wurtzite Al0.67Sc0.33N doped with 8.33% Ga on the cation sites, (0001) film, +1% biaxial strain, Al28Sc16Ga4N48 SQS cell, homogeneous polarization switching via the h-BN-like structure; DFT-LDA (remark: the same calculation in r2SCAN+rVV10 missed its lab check; real films switch at far lower fields); homogeneous-switching coercive field from the path's steepest slope, forward 15.4 MV/cm; backward intrinsic coercive field (maximum-slope estimate from the switching path) 15.4 MV/cm